{"compound": "CaMg3Nb5", "space_group": "P4/nmm", "method": "DFT-r2SCAN", "E_f [eV/atom]": 0.0}